NiCo₅ [P6̄2m] was studied in DFT-r2SCAN, where its shear modulus μ equals 88 GPa and its Young's modulus of elasticity equals 235 GPa.
Within r2SCAN+D4, NbTa₂Te₆ [C2/m] is found to have a shear modulus μ of 24 GPa and a Young's modulus of elasticity of 59 GPa.
Within DFT (LDA), In₃Fe [P4₂/mnm] is found to have a shear modulus μ of 54 GPa and a Young's modulus of elasticity of 136 GPa.
Co3S4 [Fd-3m] was studied in DFT-r2SCAN, where its shear modulus μ equals 65 GPa and its Young's modulus of elasticity equals 162 GPa.
Within r2SCAN+rVV10, K3BiO4 [P-1] is found to have a shear modulus μ of 18 GPa and a Young's modulus of elasticity of 48 GPa.
CrSrTeO₆ [C2] was studied in r2SCAN+U, where its shear modulus μ equals 46 GPa and its Young's modulus of elasticity equals 121 GPa.
ordered In₀.₅Ga₀.₅Bi [I4̄2d] was studied in r2SCAN+rVV10, where its shear modulus μ equals 20 GPa and its Young's modulus of elasticity equals 51 GPa.
Bi₄Sc₅Se [I4/mmm] was studied in r2SCAN+rVV10, where its shear modulus μ equals 40 GPa and its Young's modulus of elasticity equals 100 GPa.
Within r2SCAN+rVV10, zinc pyroarsenate [C2/m] is found to have a shear modulus μ of 37 GPa and a Young's modulus of elasticity of 101 GPa.
beta-germanium diselenide was studied in r2SCAN+rVV10, where its shear modulus μ equals 10 GPa and its Young's modulus of elasticity equals 24 GPa. In the lab, GeSe2 (amorphous) shows a shear modulus of 10 GPa and a Young's modulus of 27.5 GPa.
Within DFT-r2SCAN, Fe₃Mn₅ [Cmmm] is found to have a shear modulus μ of 66 GPa and a Young's modulus of elasticity of 168 GPa.
Within r2SCAN+rVV10, stillwellite-type BaBAsO₅ is found to have a shear modulus μ of 45 GPa and a Young's modulus of elasticity of 116 GPa.
Within DFT-r2SCAN, Hf₃GeC₂ [P6₃/mmc] is found to have a shear modulus μ of 130 GPa and a Young's modulus of elasticity of 316 GPa.
Within DFT-r2SCAN, MoHf₇O₁₆ [P1] is found to have a shear modulus μ of 118 GPa and a Young's modulus of elasticity of 303 GPa.
Within DFT-r2SCAN, CuNbSi [Pnma] is found to have a shear modulus μ of 104 GPa and a Young's modulus of elasticity of 266 GPa.
Within DFT-r2SCAN, NiCaSi [Pnma] is found to have a shear modulus μ of 40 GPa and a Young's modulus of elasticity of 105 GPa.
Ca3SiO5 [I4/mcm] was studied in DFT-r2SCAN, where its shear modulus μ equals 67 GPa and its Young's modulus of elasticity equals 166 GPa. As measured, Ca3SiO5 (phase not stated) has a Young's modulus of 135 GPa.
Within DFT-r2SCAN, Tb4CuS3 [Cmmm] is found to have a shear modulus μ of 44 GPa and a Young's modulus of elasticity of 113 GPa.
Within DFT-r2SCAN, Be₃Fe [Pm3̄m] is found to have a shear modulus μ of 114 GPa and a Young's modulus of elasticity of 275 GPa.
Within DFT-r2SCAN, WGeAs [C2/m] is found to have a shear modulus μ of 113 GPa and a Young's modulus of elasticity of 275 GPa.
Within DFT-r2SCAN, Al₈Ga [I4/mmm] is found to have a shear modulus μ of 37 GPa and a Young's modulus of elasticity of 97 GPa.
V₈Ti₃CrO₂₈ [R3̄] was studied in DFT-r2SCAN, where its shear modulus μ equals 37 GPa and its Young's modulus of elasticity equals 92 GPa.
TcU₂ [Cmmm] was studied in r2SCAN+rVV10, where its shear modulus μ equals 48 GPa and its Young's modulus of elasticity equals 132 GPa.
Within r2SCAN+rVV10, MnBaSbF [P4/nmm] is found to have a shear modulus μ of 28 GPa and a Young's modulus of elasticity of 70 GPa.
MoSc₂O₆ [P321] was studied in DFT-r2SCAN, where its shear modulus μ equals 71 GPa and its Young's modulus of elasticity equals 186 GPa.
Rh₃ThAs₂ [C2/m] was studied in DFT-r2SCAN, where its shear modulus μ equals 63 GPa and its Young's modulus of elasticity equals 169 GPa.
Within DFT-r2SCAN, Hf₂SmN₃ [P3̄m1] is found to have a shear modulus μ of 153 GPa and a Young's modulus of elasticity of 376 GPa.
Within DFT-r2SCAN, AlMnMgO₄ [Imma] is found to have a shear modulus μ of 75 GPa and a Young's modulus of elasticity of 198 GPa.
Within DFT-r2SCAN, Ba2Ti2O5 [P4/mmm] is found to have a shear modulus μ of 84 GPa and a Young's modulus of elasticity of 208 GPa.
Hf4Se [I-42d] was studied in DFT-r2SCAN, where its shear modulus μ equals 54 GPa and its Young's modulus of elasticity equals 141 GPa.
vanadium tetraphosphide [C2/c] was studied in DFT-r2SCAN, where its shear modulus μ equals 62 GPa and its Young's modulus of elasticity equals 148 GPa.
Within r2SCAN+rVV10, GaHf₄P [P4/mcc] is found to have a shear modulus μ of 102 GPa and a Young's modulus of elasticity of 248 GPa.